Computed values

CuAg5Au2 (space group Pbam); DFT-r2SCAN; 3d-projected local density of states at the Fermi level per eV per copper atom: 0.093; 4d-projected local density of states at the Fermi level per eV per silver atom: 0.038; 5d-projected local density of states at the Fermi level per eV per gold atom: 0.085
Ba2 Cu1 O8 P2 (space group C2/m, #12); DFT-r2SCAN; stiffness matrix element C$_{11}$: 115 GPa; stiffness matrix element C$_{12}$: 50.7 GPa; stiffness matrix element C$_{13}$: 39.4 GPa; stiffness matrix element C$_{22}$: 175 GPa; stiffness matrix element C$_{23}$: 27.9 GPa; stiffness matrix element C$_{33}$: 99.6 GPa
In1 Nb1 Ti6 (space group Pm$\bar{3}$, #200); DFT-r2SCAN; maximum sphere-projected spin moment: 0.52 μ_B
Ba3Pd6Sb2As (space group P-3m1); r²SCAN+rVV10; n(Ba 5p) per atom summed over filled states: 6.0; occupied Ba 5p band center relative to the Fermi level: -13.63 eV; n(Pd 4d) per atom summed over filled states: 9.4; occupied Pd 4d band center relative to the Fermi level: -2.74 eV; n(Sb 5s) per atom summed over filled states: 1.7; occupied Sb 5s band center relative to the Fermi level: -9.20 eV